Computed values

r²SCAN+rVV10 gives the band of the Hf-O stretch of OH bonded to Hf and Zr (mixed with the skeletal bend at Zr bonded to three Cl and two O; one mode per cell) at the reacting site after the step Hf-O-H* + ZrCl4 → Hf-O-ZrCl3* + HCl (earlier: HfCl4 binds at O-H and loses Cl as HCl, then H2O replaces the grafted group's Cl with OH, releasing HCl (three times)) on (101)-oriented alpha-cristobalite SiO2 with 4.9 Q3 Si-OH surface sites per nm² (1.6 nm² cell) (remark: the product may have lower forms) an average bond length for the stretching mode of 2.067 angstrom, a Cartesian IFC between the bonded atoms in the bond direction of 10.7 eV/Å² and a weight of the assigned motion in the band of 30 %.